{"formula": "O at the coincidence interface of Ir(111) with Al-terminated α-Al2O3(0001)", "case": "one solute atom per 0.77 nm², matched at 3:1 surface cells, rotated by 30°, Al2O3 strained by -1.1% and -1.1%", "xc": "r²SCAN", "remark": "not checked against measurements; an idealized interface, with no sites tried inside the Al2O3; the cell's two interfaces act on each other across the thin layer", "E_seg at the most favorable segregation site, relative to a substitutional site in bulk Ir (negative if bound) [eV]": -1.75}
{"formula": "CuAu-type InGaAs2", "case": "C_As, In and Ga in alternate (001) planes (the real alloy is mostly random), charge -1, C2v symmetry, local vibrational mode: the 3rd highest of 3", "xc": "PBEsol at r²SCAN's lattice", "harmonic mode frequency ω (64-site supercell, Brillouin zone sampled at one point) [cm⁻¹]": 489}
{"formula": "a free-standing (001) film of 6 cation layers cut from tetragonal (P42/nmc) Hf0.5Zr0.5O2", "case": "indexed on a 3.6 × 3.6 × 5.2 Å cell, Hf and Zr in alternate planes, 2×1 cell, bare", "xc": "r²SCAN+rVV10", "remark": "not checked against measurements; it may have no barrier to the lower form; only metastable", "mean bond distance from surface O to its 2 nearest-neighbor cations [Å]": 2.02, "avg. Bader charge of surface O (CN = 2) [e]": -1.27, "mean bond distance from surface O to its 4 nearest-neighbor cations [Å]": 2.25, "avg. Bader charge of surface O (CN = 4) [e]": -1.33}
{"formula": "In–Bi pair (neutral atoms, isolated)", "case": "lowest-energy electronic state found", "xc": "scalar-relativistic r²SCAN", "ε_HOMO(R = 1.5 Å) [eV]": -6.10, "ε_HOMO(R = 1.6 Å) [eV]": -5.90, "ε_HOMO(R = 1.8 Å) [eV]": -5.58, "ε_HOMO(R = 2 Å) [eV]": -5.30, "ε_HOMO(R = 2.2 Å) [eV]": -5.00, "ε_HOMO(R = 2.4 Å) [eV]": -4.75}
{"formula": "bare W(110) slab", "case": "reaction Hf(NEtMe)4 → C12H31HfN4* + H* (by C-H scission; Hf(NEtMe)4 = tetrakis(ethylmethylamido)hafnium) at a full inhibitor layer of pyridine (bound by pyridine → C5H4N* + ½ H2; 4.7 per nm²), cell footprint 1.48 nm², gas pressure set to 10 Pa", "xc": "transition-state theory on rev-vdW-DF2//r²SCAN+rVV10", "remark": "not checked against measurements; an unconfirmed saddle; assumes that the H is carried off; the inhibitors move aside, over an unknown barrier; with estimated vibrations", "base-10 logarithm of the per-site net rate in s⁻¹ at 150 °C, assuming no competing reactions": -24.6, "base-10 logarithm of the per-site net rate in s⁻¹ at 250 °C, assuming no competing reactions": -21.3, "base-10 logarithm of the per-site net rate in s⁻¹ at 350 °C, assuming no competing reactions": -19.0}
{"formula": "CHCO on the (10-15) surface of ruthenium", "xc": "RPBE//rev-vdW-DF2", "remark": "the same calculation in rev-vdW-DF2 missed its lab check", "formation energy taking CH4(g), H2O(g) and H2(g) as reference states [eV]": 2.85}
{"formula": "amorphous In-Ga-Zn-O (In:Ga:Zn = 5:1:6)", "case": "Ga atom (bonded to 4 O at 1.81 to 1.88 Å), quenched structure 2, no defects", "xc": "LAK on r²SCAN geometries", "remark": "such values missed their lab check; a learned potential made the glass", "C_Q(⁷¹Ga) [MHz]": -23.0}
{"formula": "dissociation of CoO(OH)2 into Co(OH)2 and O in the gas phase", "xc": "r²SCAN-D4//ωB97X-D3(BJ)", "remark": "not checked against measurements", "D_0 [eV]": 3.47}
{"formula": "amorphous Ga2O3 (a-Ga2O3)", "case": "O atom (neighbours Ga at 1.95 Å (which has 3 O), Ga at 1.97 Å (5 O), Ga at 2.00 Å (4 O), Ga at 2.10 Å (5 O); 2.22 Å from the defect) at an O vacancy (charge 0; the missing O was bonded to 3 Ga; nearest metals Ga at 1.6 Å, Ga at 1.6 Å, Ga at 1.9 Å, Ga at 3.4 Å and Ga at 3.5 Å)", "xc": "r²SCAN", "remark": "such values missed their lab check; a learned potential made the glass", "¹⁷O quadrupolar coupling constant C_Q [MHz]": -3.36, "asymmetry parameter of the nuclear quadrupole interaction": 0.39}
{"formula": "clean α-Al2O3(0001)", "case": "Si atom (bonded to 2 H and 2 N, and to O of the surface) of intact adsorbed SiH2(NHtBu)2, surface coverage 0.73 nm⁻²", "xc": "r²SCAN on r²SCAN+rVV10 geometries", "remark": "partly dissociated, with a bond stretched by over 18%; a bond of the surface opens", "ground-state Bader charge of Si [e]": 2.88, "final-state Bader charge of Si, including the core-hole charge [e]": 2.36, "change in adsorbate Bader electron population from the ground state to the core-hole state (overestimates electron transfer)": 0.28}
{"formula": "Ru3 adsorbed on single-layer 1T-PtSe2", "case": "without surface reaction", "xc": "GGA-PBEsol", "remark": "the same calculation in r2SCAN+rVV10 missed its lab check; rests on an intact structure that is metastable against reacting with the surface; the flat form isn't level", "energy of the heaped or upright form less the flat-lying form [eV]": 0.10}
{"formula": "2H-WS2", "sg": "P63/mmc", "case": "interstitial H next to interstitial H, 2H polytype, at the measured lattice, charge 0, C2h symmetry, local vibrational mode: the 3rd highest of 5, mainly a rattling of the whole H2 molecule", "xc": "r²SCAN", "harmonic wavenumber [cm⁻¹]": 665, "wavenumber ν̃ in the harmonic approximation for ²H on both H sites of the defect [cm⁻¹]": 503}
{"formula": "a-SiO2 with a free-OH surface coverage of 1.4 groups/nm²", "case": "etch step (*O)2SiF2 + H2O(g) → (*O)SiF2(OH) + *OH (H2O breaking the Si-O back bond; once the site has reacted with 1 HF), cleavage of the 1.60 Å bond of the Si initially coordinated by F at 1.58 and 1.58 Å and O at 1.59 and 1.60 Å, cell area 1.45 nm²", "xc": "r²SCAN+rVV10", "remark": "one patch of a glass that a learned potential made; one site of one small amorphous model; the surface is metastable, as it has a lower form; charges from the smooth valence density", "summed Bader partial charge of the atoms supplied by the gas (transition state) [e]": -0.04, "total Bader charge Q of the gas-derived atoms in the adsorbed-product structure [e]": -0.13}
{"formula": "Cu", "sg": "Fm-3m, No. 225", "case": "Ti_Cu at the ISF on the (111) plane", "xc": "r²SCAN", "remark": "this method missed its lab check", "Δγ per 1% of sites (dilute random solution estimate) [mJ/m²]": -1.0}
{"formula": "hafnium nitride (HfN)", "sg": "Fm-3m, No. 225", "case": "random substitution of hafnium by aluminum, Hf-site fraction 24%, overall site fraction 12.0/100", "xc": "GGA-PBEsol", "density of states at the Fermi level [states/(eV atom)]": 0.23}
{"formula": "gaseous SeH(NH2)", "case": "name: amidohydridoselenium", "xc": "binary-encounter-Bethe (BEB) theory on Hartree-Fock orbitals with an ωB97M-V threshold", "remark": "not checked against measurements", "⟨σ_ion v⟩ for Maxwellian electrons at kT_e = 2 eV [m³/s]": 3.2e-16, "⟨σ_ion v⟩ for Maxwellian electrons at kT_e = 3 eV [m³/s]": 2.2e-15, "⟨σ_ion v⟩ for Maxwellian electrons at kT_e = 5 eV [m³/s]": 1.2e-14, "⟨σ_ion v⟩ for Maxwellian electrons at kT_e = 10 eV [m³/s]": 5.6e-14}
{"formula": "a-In-Ga-O (cation ratio In:Ga = 1:5)", "case": "Ga atom (bonded to 4 O; 2.92 Å from the defect) at an O vacancy holding one H (charge +1; as H on metal; the missing O was bonded to 3 Ga; nearest metals Ga at 2.0 Å, Ga at 2.2 Å, Ga at 2.7 Å, Ga at 3.0 Å and Ga at 3.3 Å)", "xc": "HSE06 on r²SCAN geometries", "remark": "such values missed their lab check; a learned potential made the glass; includes a lasting rearrangement of the glass", "C_Q(⁷¹Ga) [MHz]": 15.7}
{"formula": "zinc-blende AlAs", "sg": "F-43m", "case": "Mn on Al's site", "xc": "HSE", "remark": "less sure for a partly filled d or f shell; this method missed its lab check", "E(0/−1) - E_VBM [eV]": 0.48, "E_CBM - E(0/−1) [eV]": 1.61}
{"formula": "amorphous In-Ga-Zn-O (In:Ga:Zn = 1:2:1)", "case": "O atom (neighbours Ga at 1.85 Å (which has 4 O), Ga at 1.85 Å (4 O), Ga at 2.04 Å (6 O); 2.68 Å from the defect) at an O vacancy (charge +2; the missing O was bonded to 2 In and 1 Ga; nearest metals In at 2.4 Å, Ga at 2.6 Å, Ga at 2.8 Å, In at 3.0 Å and Ga at 3.2 Å), broadened by 1 eV, energy scale aligned to the experimental peak of ZnO", "xc": "r²SCAN with a full core hole", "remark": "such values missed their lab check; a learned potential made the glass", "rising-edge energy at 0.25 Mb in the O K-edge absorption spectrum [eV]": 532.52, "O K-edge XAS intensity-weighted average energy (IWAE, 528–548 eV) [eV]": 538.76, "E_peak (O K-edge XAS, peak 1 of 3) [eV]": 535.4, "O K-edge absorption peak energy (2nd of 3 peaks) [eV]": 539.1, "energy of the 3rd of 3 absorption maxima at the oxygen K edge [eV]": 543.0}
{"formula": "indium gallium zinc oxide (InGaZnO4)", "sg": "P2/m, No. 10", "case": "Re_Ga, Ga and Zn ordered in rows, charge +3, spin 1/2, about Cs symmetry, nucleus: In with 6 O at 2.11 to 2.36 Å, 3.72 Å from the atom with the most spin, mean of 2 alike", "xc": "PBEsol on HSE06 geometries", "net spin within the atom's Voronoi cell [electrons]": 0.003}
{"formula": "amorphous In-Ga-Zn oxide (In:Ga:Zn = 4:2:3)", "case": "Zn atom (bonded to 5 O; 2.72 Å from the defect) at interstitial H (charge +1; as a hydroxyl; nearest metals Zn at 2.3 Å, Zn at 2.6 Å, Zn at 2.7 Å, In at 2.8 Å and In at 2.8 Å)", "xc": "r²SCAN", "remark": "such values missed their lab check; a learned potential made the glass", "nuclear quadrupole coupling constant C_Q of ⁶⁷Zn [MHz]": 7.1, "asymmetry parameter of the nuclear quadrupole interaction": 0.84}
{"formula": "c-Si", "case": "Al_Si-O_i, charge 0, spin 1/2, about Cs symmetry, nucleus: O with 1 Si at 1.61 Å and 1 Al at 1.69 Å, part of the defect, 2.86 Å from the atom with the most spin", "xc": "HSE", "remark": "this charge is never the stable one; probably depends on the cell's size; sensitive to the k-mesh", "CQ(¹⁷O) [MHz]": -3.48, "nuclear quadrupole coupling asymmetry η": 0.54, "net spin within the atom's Voronoi cell [electrons]": 0.033, "atomic s spin population ρs (PAW sphere) [electrons]": 0.003, "net p-electron spin within the atom's projector augmented-wave sphere [electrons]": 0.023}
{"formula": "reaction Si(OH)3-SiH3 + H2O (Si-Si cleavage, aqueous, Si cluster model)", "case": "pure water, 3 explicit water molecules added, associative alternative to the lowest pathway identified", "xc": "LC-ωPBE-D3(BJ)/SMD//B3LYP-D4", "remark": "this method missed its lab check", "Gibbs energy of activation at 25 °C taken as the largest increase from the reactants or any preceding minimum [kJ/mol]": 117.0}
{"formula": "the reaction CCCHCHCC* → CCCHCCC* + H* on Mo(321)", "xc": "rev-vdW-DF2", "remark": "this method missed its lab check", "Ea from the adsorbed reactant [eV]": 1.00}